Calculated properties

Formula & Space group & System & Theory & Force from third-order IFCs as % of that from second-order IFCs at classical thermal displacements & Four-phonon share of heat-carrying phonon scattering in per cent & 100 × κ_C/(κ_P + κ_C) \\
\hline
Fe2O5P & C2/c, no. 15 & for T = 300 K & r2SCAN+U & 15 & 17 & 16 \\
Nb2Te3 & C2/m, no. 12 & for T = 300 K & r2SCAN+rVV10 & 16 & 6 & 5 \\
CrVO4-type O4PV & - & for T = 600 K & r2SCAN+U & 18 & 7 & 5 \\
GeO6Ta2 & Cc, no. 9 & for T = 600 K & r2SCAN & 20 & 8 & 24 \\
BaLa2N6Ta2 & I4/mmm, no. 139 & for T = 600 K & r2SCAN & 19 & 21 & 16 \\
MnMoSe4 & P-6m2, no. 187 & for T = 600 K & r2SCAN+rVV10 & 19 & 8 & 0.00 \\
2H-MoSe2 & - & for T = 600 K & r2SCAN+rVV10 & 17 & 4 & 0.00 \\
In6O9PtSi2 & Fm-3m, no. 225 & for T = 600 K & r2SCAN & 19 & 21 & 32 \\